DFT results

## SiO2/Si(110) interface (structure E, strained by -5.0%) with As moving from O via Si⁴⁺ to O-site S (around site 20, Si-O-Si bridge angles 148° and 132°)
HSE06 (VASP, on relaxed structures, arrangements: 6, force limit: 0.035, mesh: 3) results
defect formation energy E_form, taking the atom in crystalline silicon as the reference: 4.52 eV

## C dopant in a void of the amorphous Ti0.33Si0.67 contact layer on Si (sample 4, site 1, no neighboring atoms)
DFT (r2SCAN) results
dopant-induced volume change: -4.27 Å^3
residual energy after dopant removal: 0.00065 eV
magnitude of the residual volume change after removing the dopant: 0.14 Å^3

## a (11-22) grain boundary in Ru with its roomy atom taken out and its tight atom taken out
r2SCAN (our DFT code, on a learned potential's structure, mesh ang: 32) results
per-defect segregation energy: -1.77 eV
grain boundary energy per unit area: 2.282 J m-2

## O2/Os(0001) system at 1/4 ML O precoverage
HSE06 (our DFT code) results
O2 dissociation barrier: 0.00 eV
reaction energy for dissociative O2 adsorption: -3.67 eV
work function prior to adsorption of O2: 5.30 eV

## reaction in which AlH inserts into the bond between H3Si and PH2
CCSD(T) at the basis limit results
barrier to insertion: 41.86 kJ/mol
reaction energy E_rxn: -144.78 kJ/mol

## B_Si defect coordinated to 2 Ti and 4 Si at site 1 in plane 1 of Si/a-Ti0.50Si0.50 junction sample 16
HSE06+SOC results
energy change on segregation from the bulk: -0.62 eV
ΔΦBn: -0.033 eV

## P substituting for Ge in the film of an amorphous Ti0.50(Si,Ge)0.50 contact on Si0.5Ge0.5 (site 3, 1 Ti and 3 Ge neighbors, sample 11)
HSE06+SOC results
energy change on segregation from the bulk: -1.25 eV
ΔΦBn: -0.043 eV

## Σ5(310) CSL boundary in Mo decorated with C at interstice no. 1
r2SCAN (our DFT code, on a learned potential's structure, lead ang: 30, mesh ang: 28, transmission mesh ang: 130) results
RA product: 1.685 fΩ m²

## a (10-12) grain boundary in Ru with O in hole 3
r2SCAN (our DFT code, on a learned potential's structure, mesh ang: 32) results
per-defect segregation energy: -0.85 eV

## sample 2 of the contact of amorphous Ti0.33Si0.67 on silicon with Si replaced by Se at plane 1, site 1 (4 Si neighbours)
DFT (r2SCAN) results
dopant-induced volume change: 8.91 Å^3
residual energy after dopant removal: 0.00024 eV
magnitude of the residual volume change after removing the dopant: 0.054 Å^3

## Si hopping along O-Si⁴⁺-O at a Si(001)/SiO2 interface, model A (around 8: Si-O-Si 134° and 125°) at +0.7% strain
HSE06 (VASP, on relaxed structures, arrangements: 3, test path: True) results
migration barrier Em: 0.62 eV

## substitutional boron impurity at the a-Ti0.50(Si,Ge)0.50-on-Si0.5Ge0.5 contact (sample 6, atomic plane 3, Si site 1, first shell of 2 Ge and 2 Si)
HSE06+SOC results
energy change on segregation from the bulk: -0.53 eV
ΔΦBn: 0.416 eV

## Σ13(510) boundary in molybdenum with sulfur atoms occupying interstices 1 and 2
LDA (VASP, on a learned potential's structure) results
per-defect segregation energy: -2.22 eV

## oxygen on a monolayer of Mo on Pt on Pd(111)
the mean of r2SCAN and BEEF-vdW results
adsorption energy ΔE_O at θ = 1/4 ML: -4.20 eV
differential Ead of O (θ from 1/4 to 1/2 ML): -4.19 eV
surface–subsurface layer swap energy with adsorbed O: 1.2 eV atom⁻¹

## O_ads on Co(0001) (O2 dose 3 L, dosing temperature 350 K)
BEEF-vdW (VASP) results
ΔE_ads for the last O atoms to adsorb: -2.04 eV
mean adsorption energy of oxygen: -2.32 eV

## O–Si⁴⁺–O hop of B around site 1 (∠Si–O–Si = 119° and 138°) in model A of a-SiO2
hybrid DFT (HSE06) results
defect formation energy E_form, taking the atom in crystalline silicon as the reference: 2.43 eV